At the r2SCAN+D3(BJ)-ATM level, a neutral Sc interstitial in ScHf2Ga9 (P4/mmm) (48-atom cell, from the pure elements) shows a formation energy of 1.06 eV. According to PBEsol, a neutral F vacancy in a sheet of ZrF4 (40-atom cell) has a net spin moment of the cell of 1 μB and a largest spin moment on one atom of 0.103 μB. According to HSE06, the (1 1 0) facet of magnesium zirconium nitride (MgZrN₂) (I4₁/amd) (film thickness 14.1 Å) has a surface energy of 2.75 J/m2. At the PBEsol level, rhenium at the gallium position in chalcopyrite AgGaSe₂ (site fraction 1/8) shows a computed widest gap near the Fermi level of 0.521 eV and a computed gap between filled and empty levels of 0.000 eV. In the lab, undoped AgGaSe2 (chalcopyrite, I-42d) shows a band gap of 1.8 eV (298 K, direct).